First-principles data

Calculations on an O atom (of a hydroxyl; neighbours In at 2.22 Å (which has 5 O), In at 2.23 Å (6 O), In at 2.41 Å (3 O); H at 0.972 Å; 0.97 Å from the defect) at interstitial H (charge -1; as a hydroxyl; nearest metals In at 2.5 Å, In at 2.7 Å, Zn at 2.8 Å, In at 2.8 Å and In at 3.1 Å) in low-density a-InGaZnO4 (ρ = 5.24 g/cm³) with HSE06 on r²SCAN geometries (remark: such values missed their lab check; a learned potential made the glass; metals trap two of the electrons, and in HSE06 such forms are almost never as stable as charge +1; includes a lasting rearrangement of the glass) yield a quadrupole coupling C_Q of ¹⁷O of -6.18 MHz and a field-gradient asymmetry η of 0.18.